| formula | space group | functional | mean distance from F to its 14 nearest neighbours [Å] | mean distance from Cl to its 14 nearest neighbours [Å] |
|---|---|---|---|---|
| La2C2N4ClF | Pm, no. 6 | DFT-r2SCAN | 3.157 | 3.128 |